Fe2Si (P-3m1), (10-10)-oriented surface, film 13.6 angstroms in thickness by PBE -> work function Φ 4.61 eV